crystal & symmetry & case & theory & remark & result & experiment \\
\hline
Gd3TiO & P-4m2 & - & PBEsol+DMFT & - & maximum dynamically screened moment of a d shell in the paramagnetic state 0.601 μ_B; max. d-shell μ$_{inst}$ 1.752 μ_B; effective mass enhancement 1.304 & - \\
HfRh$_2$Ga & I4/mmm & - & DFT-HSE06 & - & calculated band-gap energy 0.00 eV & - \\
Ba$_2$Au$_2$In & Immm & - & DFT-PBEsol & - & electrical resistivity at 300 K 43.8 μΩ·cm & - \\
CrIr$_3$ & Pm$\bar{3}$m & - & vdW-DF & - & lowest zone-centre optic mode frequency (negative when imaginary) 113.8 1/cm & - \\
In$_2$TeSe & P1 & - & HSE06+D3(BJ) & doubtful: it relaxed to a cell whose proportions differ from the given one's by over 8% & calculated band-gap energy 1.25 eV & - \\
beta-KrF$_2$ & - & - & BEEF-vdW & - & average volume per atom 22.3 Å³/atom & - \\
Mg$_2$Si & Fm$\bar{3}$m & ε$_{biax}$ = +2% in the (111) plane, all other strains zero & DFT-HSE06 & - & calculated band-gap energy 0.52 eV & unstrained Mg2Si (antifluorite, Fm-3m): band gap = 0.77 eV (0 K) \\
LuTaSe$_4$ & C2/c & - & DFT-HSE06 & - & ΔH$_f$ -1.20 eV atom⁻¹ & - \\